* monoclinic AgAuBr5 [No. 12], +1.6% biaxial strain in (100), no Poisson relaxation: r2SCAN+D3(BJ) average nearest-neighbor distance 2.495 angstrom, minimum first-shell coordination distance d_min of Au 2.445 angstrom, distance from Au to its farthest first-shell neighbor 2.451 angstrom
* trigonal GeSb4S7 [No. 164], +1.5% biaxial strain in (0001), no Poisson relaxation: r2SCAN+rVV10 average nearest-neighbor distance 2.704 angstrom, minimum first-shell coordination distance d_min of S 2.669 angstrom, distance from S to its farthest first-shell neighbor 2.905 angstrom
* thortveitite-type In2Ge2O7, -3.6% (100) biaxial strain: DFT-HSE06 (remark: doubtful: two programs disagree under PBEsol) average nearest-neighbor distance 1.798 angstrom, minimum first-shell coordination distance d_min of O 1.719 angstrom, distance from O to its farthest first-shell neighbor 1.736 angstrom
* triclinic NbTaLa2O8 [No. 2], fixed Lu2TaNbO8 cell: DFT-r2SCAN average nearest-neighbor distance 1.949 angstrom, average La-site bond length (8 nearest neighbors) 2.365 angstrom